Simulation summary

Crystal, Symmetry, Method, Remark, ΔHf [eV per atom]
trigonal GaB5N5P, #156, PET-MAD-S 1.6 (machine-learned potential), doubtful: it includes the strain energy of another functional's geometry, -0.46